1. BN (F-43m), Be on B's site next to a vacancy of N, charge +1, spin 1/2, about C3v symmetry, nucleus: B with 4 N at 1.55 to 1.57 Å, 2.57 Å from the atom with the most spin, mean of 3 alike, the lower in isotropic coupling's size of 2 such: DD-PBE0 on HSE06 geometries (remark: the sign means little, as η is near 1) ¹¹B quadrupolar coupling constant C$_Q$ 0.33 MHz